TiRhCoZn in F-43m, (110) surface, 4.2 Å film
functional: HISS
density of states within about 0.2 eV of the Fermi energy: 0.458 states/eV per atom

MgZrPtAg(110) slab in F$\bar{4}$3m, cubic, 7.0 Å thin film
functional: PBEsol
density of states within about 0.2 eV of the Fermi energy: 0.688 states/eV per atom

Pt, (10$\bar{1}$0) surface slab, ~10 Å thick, outermost Pt replaced by Ag
functional: mBEEF
density of states within about 0.2 eV of the Fermi energy: 0.731 states/eV per atom

Zr$_3$NbPd$_2$, (110) surface slab, around 10 Å thick, {110} surface in the parent cubic setting, substitutional Cu on the outermost Pd sites
functional: r2SCAN
density of states within about 0.2 eV of the Fermi energy: 1.256 states/eV per atom

Ni$_4$ZnAl in C2/m, monoclinic
functional: HISS
density of states within about 0.2 eV of the Fermi energy: 0.358 states/eV per atom

Ca$_5$Zn$_4$Ga(101) slab in P4/mmm, tetragonal, 14.2 Å thin film
functional: r2SCAN
density of states within about 0.2 eV of the Fermi energy: 0.633 states/eV per atom

La$_2$Pd$_6$Al(10$\bar{1}$0) slab in P$\bar{3}$m1, trigonal, 19.8 Å thin film
functional: HSE06
density of states within about 0.2 eV of the Fermi energy: 0.285 states/eV per atom

Bi3Se4 in R-3m, sheet, 1 layer
functional: r²SCAN+rVV10
density of states within about 0.2 eV of the Fermi energy: 0.332 states/eV per atom